| compound | space group | case | functional | result |
|---|---|---|---|---|
| trigonal RbNaPuF6 | P-31c | - | r²SCAN | distance to the next valence band of its spin 0.00 eV; distance to the valence top of the other spin 2.75 eV |
| orthorhombic TiNi2Au | Pmmn | - | r²SCAN | field gradient Vzz (Ti) 1.25 ×10²¹ V/m²; field gradient's asymmetry (Ti) 0.04; quadrupole coupling size (Ti) 7.46 MHz; highest NQR line (Ti) 1.60 MHz; field gradient Vzz (Ni) 1.36 ×10²¹ V/m²; field gradient's asymmetry (Ni) 0.13 |
| tetragonal Pt9InSb2 | P4/mmm | 121Sb Mössbauer parameters | r²SCAN | isomer shift against InSb (Sb) 0.86 mm/s; quadrupole coupling (Sb) -0.40 mm/s; field gradient Vzz (Sb) 0.91 ×10²¹ V/m²; field gradient's asymmetry (Sb) 0.00 |
| triclinic C10H13NO3 | P-1 | - | HSE | computed least direct gap 3.36 eV; computed band gap with spin-orbit coupling 3.28 eV |
| triclinic C18H13N5 | P-1 | - | HSE | computed band gap 1.5 eV |
| orthorhombic Mg2Ir3Si | Cmmm | - | r²SCAN | interband ε2 (0.5 eV) 34; interband ε2 (0.75 eV) 20; interband ε2 (1 eV) 14; interband ε2 (1.25 eV) 17; interband ε2 (1.5 eV) 15; interband ε2 (2 eV) 15 |
| monoclinic Ca2Rh2Zn3Ga | Cm | - | r²SCAN | states at the Fermi level 0.34 per eV per atom |
| Y2Pd3Au4 | C2/m | - | r²SCAN | electrons per atom (filled shells, Y 4d) 2.1; band centre from the Fermi level (filled shells, Y 4d) -3.19 eV; electrons per atom (filled shells, Pd 4d) 9.4; band centre from the Fermi level (filled shells, Pd 4d) -2.69 eV; electrons per atom (filled shells, Au 5d) 9.6; band centre from the Fermi level (filled shells, Au 5d) -4.68 eV |
| hexagonal GdHI2 | P63/mmc | - | r²SCAN+rVV10 | nearest neighbours (Gd–H) 2.32 Å; nearest neighbours (Gd–I) 3.15 Å |
| ZrTaSe4 | C2/m | - | r²SCAN+rVV10 | permittivity at 633 nm (ε1) 2.1; permittivity at 633 nm (ε2) 11 |
| triclinic MgFe2(PO4)2 | P1 | - | r²SCAN+U | nearest neighbours (P–O) 1.52 Å; nearest neighbours (Fe–O) 1.97 Å; nearest neighbours (Mg–O) 1.99 Å |
| LiCaAlF6 | P-31c | - | r²SCAN | electron density of states mass 0.59 m_e; effective density of conduction states at 300 K 1.1e+19 per cm³; distance to the next conduction band 1.25 eV; hole mass 23 m_e; hole density of states mass 36 m_e; effective density of valence states at 300 K 5.5e+21 per cm³ |